Simulation summary

formula, symmetry, system, theory, remark, result
H/Ge(111) at a coverage of one H on every top-layer Ge atom, -, "etch step (*Ge)GeBr3 + HCl(g) → *GeH + GeBr3Cl(g) (HCl breaking the last Ge-Ge back bond), 1.25 nm² slab model", transition-state theory on HSE06-D3(BJ)//r²SCAN+rVV10 with a ωB97M-V cluster correction, r2SCAN+rVV10 missed its lab check on barriers; a barrierless path may exist, "log₁₀[r(1 Torr, 25 °C)/s⁻¹] for reaction from the gas phase (r per free site) -37.3; log₁₀[r(1 Torr, 250 °C)/s⁻¹] for reaction from the gas phase (r per free site) -20.0; log₁₀[r(1 Torr, 600 °C)/s⁻¹] for reaction from the gas phase (r per free site) -10.7; log10 of the rate constant in s⁻¹ for reaction from the adsorbed state at 25 °C -32.0; log10 of the rate constant in s⁻¹ for reaction from the adsorbed state at 250 °C -13.3"
interstitial C near the interface between nitrided SiO2 and the polar faces of 4H-SiC, -, "5.6 Å into the amorphous SiO2 from interface 1, the Si face, (0001), of 4H-SiC against nitrided SiO2, bonded to 1 O + 1 Si at charge +2, bonded to 1 O + 2 Si at charge -1", DFT-HSE06, one site in one model; one charge is only metastable; includes a wider rearrangement of the stack; this method missed its lab check, "Fermi level above the amorphous SiO2 VBM at which charge states 0 and -1 have equal formation energy 5.69 eV; trap depth below the conduction band of amorphous SiO2, 0/-1 transition 1.78 eV"
the aqueous cleavage of the Ti-O bond of Ti(OH)3-OTi(OH)3 (a cluster model of TiO2) by HF2⁻, -, "1 further explicit water, etchant at 1 mol/L, a path on which the metal first binds the new group", r²SCAN-D4/SMD//B3LYP-D4, "this method missed its lab check; includes the metal's uptake of water; the metal may hold too few waters; with so few waters the separated reactants lie too high, so the etchant seems too reactive; forms with a further bridge, which can be much lower, were left out", "relative Gibbs energy of the pre-reactive complex (25 °C, separated reactants as zero) -11.0 kJ mol⁻¹; G_rel of the 1st TS (forming Ti–F bond, 25 °C, zero at separated reactants) 0.8 kJ mol⁻¹; relative Gibbs energy of intermediate 1 (bond intact, new group other than H2O on the metal center, 25 °C, separated reactants = 0) -34.4 kJ mol⁻¹; ΔG of TS2 vs. separated reactants (Ti–F formation, 25 °C) -17.8 kJ mol⁻¹; ΔG(separated reactants → Int2) at 25 °C, with the bond still intact and a new ligand other than water on the metal -58.1 kJ mol⁻¹; ΔG(TS3, Ti–O cleavage) vs. separated reactants at 25 °C -10.1 kJ mol⁻¹"
α-Al2O3, "R-3c, rhombohedral", "complex formed by substitutional Zr on the Al site and substitutional Ge on the Al site, charge -2, atom: Zr with 6 O at 2.00 to 2.24 Å, part of the defect", HSE06 ΔSCF on r²SCAN geometries, "such values missed their lab check, which had only other elements; less sure, as charge may have moved towards the hole", Zr 3d XPS chemical shift vs. Zr on the Al site (q = +1) -3.33 eV
MoO2Br adsorbed on Si-terminated Mo3Si(110) precovered with 11.8 O per nm², -, lateral cell area: 1.35 nm², rev-vdW-DF2, "this method missed its lab check on clean surfaces; the surface itself rearranges; the layer rearranges into a higher form than its reference, and a lower one may exist; the layer has a lower arrangement that the search missed", E_ad (negative = bound) -3.86 eV
interstitial H in amorphous In-Mg oxide (In:Mg = 5:1), -, "145-atom sample no. 3, Fermi level at the conduction band minimum, against ½H2", HSE06 (relaxed in HSE06), "a learned potential made the glass; the activation energy is too high, to judge by measurements on In-Ga-Zn oxides", "sum of the lowest formation energy and the long-range migration barrier, charge +1 -0.03 eV"
non-crystalline In-Zn oxide of metal composition In:Zn = 5:1, -, "O atom (bonded to 2 In and 1 Zn; 2.85 Å from the defect) at an O vacancy (charge +2; the missing O was bonded to 4 In; nearest metals In at 2.0 Å, In at 2.5 Å, In at 2.9 Å, In at 3.0 Å and Zn at 3.2 Å)", DFT-r2SCAN, such values missed their lab check; a learned potential made the glass; includes a lasting rearrangement of the glass, ¹⁷O quadrupole coupling C_Q (eQV_zz/h) 5.05 MHz; quadrupolar asymmetry 0.36
(101) facet of SiO2 in the α-cristobalite phase capped with 4.9 F per nm², -, "surface O atom (bonded to 2 Si, and to Al of the adsorbate; 1.3 Å below the adsorbate-free surface's top heavy atom) beside intact adsorbed AlMe2(OiPr), surface coverage 0.61 nm⁻²", r²SCAN ΔSCF on r²SCAN+rVV10 geometries, "its lab check passed, but had no case like this", "BE(O 1s) relative to E_vac of the surface prior to adsorption (single-line experimental calibration) 538.92 eV; E_B(O 1s) − E_B(substrate O 1s) -0.06 eV; O 1s CLS in the initial-state approximation, relative to the substrate peak 0.13 eV; final-state component of the O 1s CLS (referenced to the substrate line) -0.19 eV"
N2H4(ads) on PF3-precovered Rh(111) with a PF3 areal density of 3.0 × 10^14 cm⁻², -, lateral cell area: 1.01 nm², optB88-vdW//rev-vdW-DF2, the same calculation in rev-vdW-DF2 missed its lab check on clean surfaces, E_ad (negative = bound) -1.82 eV; change in adsorption energy relative to the clean surface (positive = weaker binding) -0.30 eV
CoSi2, "Fm-3m, cubic", "fluorite structure, (110)[001] shear, other stress components relaxed", DFT-r2SCAN, -, "lowest phonon frequency on a small supercell's q-grid at shear strain γ = 10.5% (zone-center acoustic modes omitted, negative for an unstable mode) 0.78 THz"
In at the coincidence interface of Rh(111) with Al-terminated α-Al2O3(0001), -, "substituting for Rh 3.2 Å from the interface plane, one solute atom per 0.75 nm², matched at 3:1 surface cells, rotated by 30°, Al2O3 strained by -2.2% and -2.2%", DFT-r2SCAN, "not checked against measurements; an idealized interface, with no sites tried inside the Al2O3; the cell's two interfaces act on each other across the thin layer; a lower structure may exist; a lower, rearranged form isn't counted; the host has moments that may be an artifact", impurity segregation energy with respect to the substitutional position in bulk Rh (negative = attractive) -0.19 eV
perovskite SrHfO3 with 1 Bi_Sr and 1 Na_Sr substitutions in 8 formula units, -, "lowest-energy configuration found, zero stress, space group Pm, pseudocubic axes with a ≤ b ≤ c", DFT (LDA), the same calculation in PBEsol on the r2SCAN+rVV10 structure missed its lab check; functionals give different space groups, ε_∞ along a 4.70; high-frequency relative permittivity ε_∞ in the b direction 4.64; ε_∞ along c 4.64
hexagonal La2O3, -, "substitutional Mn on the La site, charge -1, spin 5/2, about C3v symmetry, nucleus: O with 1 Mn at 2.15 Å and 3 La at 2.33 Å, 2.15 Å from the atom with the most spin", PBEsol on HSE06 geometries, -, "isotropic ¹⁷O HFCC -7.24 MHz; axial component of the ¹⁷O hyperfine tensor, (A∥ − A_iso)/2 -1.19 MHz; ¹⁷O quadrupole coupling constant -2.03 MHz; Voronoi spin population of the atom 0.098 electrons"
NbN, "P-6m2, hexagonal", Sn in an interstitial position, RPBE on r²SCAN geometries, not checked against measurements; it pushes an atom of N off its site, Sn defect formation energy (reference: elemental bulk Sn) 13.29 eV
gaseous CrO2(NMe2)2, -, name: bis(dimethylamido)dioxochromium, ωB97M-V//ωB97X-D3(BJ), -, "weight of Cr-centered 3d orbitals in the relaxed anion's excess-electron orbital 57 %; weight of O-centered 2p orbitals in the relaxed anion's excess-electron orbital 17 %; weight of N-centered 2p orbitals in the relaxed anion's excess-electron orbital 16 %; share of the attached electron's orbital in the relaxed anion not accounted for by the isolated atoms' occupied shells 4 %; r_rms (added-electron orbital, anion at its optimized geometry) 1.5 Å"
"amorphous multicomponent oxide with In, Ga and Zn cations in a mole ratio of 2:3:1", -, "In atom (neighbours O at 2.04, 2.13, 2.18, 2.20, 2.33 and 2.63 Å; nearest metal Ga at 3.21 Å), quenched sample no. 4, free of defects", r²SCAN ΔSCF, not checked against measurements; a learned potential made the glass, ΔE_B(In 3d) with respect to the pristine-film In average 0.09 eV
wurtzite ZnO, -, "substitutional Ru on the Zn site, net magnetization 1 μB (q = +3), 0 μB (q = +2)", HISS + one-dimensional multiphonon theory with HSE06 coupling, "the repulsion is overstated; such values missed their lab check badly, and real capture can be far faster", "hole capture cross-section σ_p at room temperature via direct multiphonon emission, defect charge q = +2 before capture 2.6e-22 cm²"
clean anatase-TiO2(101) slab, -, "surface Ti atom (bonded to 5 O, and to O of the adsorbate; 0.7 Å below the adsorbate-free surface's top heavy atom) beside intact adsorbed H2O, surface coverage 0.86 nm⁻²", HSE06 ΔSCF on r²SCAN+rVV10 geometries, less sure for a transition metal in a compound, E_B(Ti 2p3/2) − E_B(substrate Ti 2p3/2) 0.05 eV
amorphous InGaZnO4 with a surface OH density of 6.9 nm⁻², -, "band of the Hf-O stretch of OH bonded to Hf and In (mixed with the bend of OH bonded to Ga and In; one mode per cell) at the reacting site before the step O-H* + O-HfCl3* → (O)2HfCl2* + HCl (earlier: HfCl4 binds at O-H and loses Cl as HCl), A_cell = 1.2 nm²", r²SCAN+rVV10, "one small patch, and a learned potential made the glass", average length of the stretching bonds 2.048 Å; Cartesian interatomic force constant along the bond 10.5 eV/Å²; share of the assigned vibration in the band 51 %
bare SnO2(110) in the rutile structure, -, "ordered monolayer of the carboxylic acid C13H26O2 (R-COOH → RCOO* + H*, R = dodecyl, H* on a surface anion), molecular coverage 2.33 nm⁻², 1 per periodic cell", r²SCAN+rVV10 on rev-vdW-DF2 geometries, not checked against measurements; sensitive to the slab's thickness, reaction energy per molecule relative to the uncoated surface and gas-phase molecules (negative = favorable) -3.80 eV
"Sr-Zr co-doped h-BN-like AlN (12.5% Sr, 12.5% Zr of cation sites), constrained to be planar", -, "zero stress, one Al36Sr6Zr6N48 special quasirandom structure (SQS)", r²SCAN+rVV10, -, volume per cation site 23.05 Å³; c/a ratio 1.226
reaction Cu(hfac)(cod)* → Cu(cyclo[CCH2CH2CHCHCH2CH2CH])(hfac)* + H* on Al-terminated θ-CuAl2(001) precovered with 13.7 H per nm², -, "1.83 nm² cell, cod: 1,5-cyclooctadiene, hfac: hexafluoroacetylacetonate", harmonic transition-state theory on rev-vdW-DF2, "this method missed its lab check on clean surfaces' barriers; the surface itself rearranges; the layer rearranges into a higher form than its reference, and a lower one may exist; an adsorbed state may be short-lived; it may split as it lands; the barrier may be too high, as the path starts above the reactants' lowest state; may include a further rebuilding of the surface; a lower path, on which other bonds change too, may exist; may be too fast, as any rise to the separated fragments isn't counted", log10(k_f/s⁻¹) at 200 °C -14.5; log10(k_f/s⁻¹) at 300 °C -9.8; log10(k_f/s⁻¹) at 400 °C -6.5
amorphous Ga-Zn oxide (Ga:Zn = 1:1), -, "mean spectrum of 8 random O atoms, defect-free, quenched sample 3, 1 eV broadening, energy scale calibrated to ZnO's measured peak", LAK with a full core hole on r²SCAN geometries, not checked against measurements; a learned potential made the glass, O K-edge peak absorption cross section (single peak) 1.02 Mb
Si3H8* dissociation to SiH3SiHSiH3* and H* on Mo/Si-terminated t-MoSi2(110), -, -, RPBE//rev-vdW-DF2, not checked against measurements; an adsorbate has partly split, reaction energy at infinite separation of the adsorbed species -0.06 eV
hydroxyl-covered monoclinic HfO2(001) with 7.6 bridged OH groups per nm², -, "band of the Hf-Cl stretch of Cl bonded to Hf (the higher in wavenumber of 2 such; one mode per cell) at the reacting site before the step O-H* + O-HfCl3* → (O)2HfCl2* + HCl (earlier: HfCl4 binds at O-H and loses Cl as HCl; one surface proton had also moved), A_cell = 1.1 nm²", rev-vdW-DF2, such values missed their lab check in r2SCAN+rVV10, harmonic frequency 337 cm-1
non-crystalline In-Zn oxide of metal composition In:Zn = 1:1, -, "In atom (bonded to 5 O and 1 H; to 6 O without the defect; 1.99 Å from the defect) at an O vacancy holding two H (charge +2; as one H on metal and a hydroxyl; the missing O was bonded to 3 In; nearest metals In at 1.9 Å, In at 2.3 Å, In at 2.7 Å, Zn at 3.3 Å and Zn at 3.4 Å)", HSE06 on r²SCAN geometries, "such values missed their lab check, which had only other elements; a learned potential made the glass; includes a lasting rearrangement of the glass; the sign means little, as η is near 1", nuclear quadrupole interaction constant C_Q(¹¹⁵In) 121 MHz
Zn4SeS3, P-43m, "interstitial Ni, an ordered alloy, with the pure elements as reservoirs", rev-vdW-DF2 with HSE06 band edges, a lower state may be missing; not checked against measurements, defect formation energy with E_F halfway between the VBM and CBM 1.94 eV; favoured charge state with the Fermi energy at the middle of the band gap 0.00 e
a bilayer of GaSe-type GaInS2 (S-Ga-In-S from the bottom) on SnS2 sliding from AbC AbbA to AbC BccB stacking, -, "sites lettered from the bottom, anions in capitals, strained to a common lattice", r²SCAN+rVV10, not checked against measurements, "interlayer binding energy (in AbC BccB stacking) 15.34 meV/Å²; sliding energy barrier per cell from AbC BccB stacking 17.06 meV per unit cell; sliding barrier per area (out of AbC BccB stacking) 1.453 meV/Å²; ΔE_s per unit cell, starting from AbC AbbA stacking 15.40 meV per unit cell"
zinc-blende InP, F-43m, "N on P's site next to a vacancy of P, charge 0, spin 1/2, about C1 symmetry, nucleus: N with 4 In at 2.22 to 2.25 Å, part of the defect, 2.25 Å from the atom with the most spin", DD-PBE0 on HSE06 geometries, this charge is never the stable one, a_iso(¹⁴N) 47.8 MHz; ¹⁴N anisotropic hyperfine constant b (A∥ = a + 2b) 3.28 MHz; e²Qq/h (¹⁴N) -0.44 MHz; Voronoi spin population of the atom 0.091 electrons
HfZrO4, "Pc, monoclinic", "complex formed by substitutional Sc on the Hf site and substitutional N on the O site, ordered phase of the alloy, minimum-energy defect configuration at each q", DFT-HSE06, the supercell may bias an open shell's anisotropy; its two charges lie on unlike sites or axes; a charge isn't stable at this strain; not checked against measurements, "Fermi level above E_V at which the stable charge state changes between +2 and +1, with +2% biaxial strain in the (001) plane 2.133 eV"
"GaP:Si (F-43m, [Si] = 1.5×10²¹ cm⁻³, 6.25% of the P sublattice)", -, "periodically repeated neutral dopants, lattice constants fixed at the undoped r2SCAN values, no SOC", DFT-r2SCAN, not checked against measurements, "retained spectral weight (unfolded band, Fermi surface) 69 %; fraction of the band's weight on silicon at the Fermi surface 10 %; projected weight of the undoped band on the atom to be replaced, at the Fermi surface 4.5 %"
Sn_Ni at the (011) twin boundary of MnP-type NiSi, -, "solute on the Ni site 2.7 Å away from the interface plane, boundary area of 0.66 nm² per solute atom", DFT-r2SCAN, not checked against measurements, E_seg vs. substitutional solute in bulk NiSi (E_seg < 0: segregation favored) -0.22 eV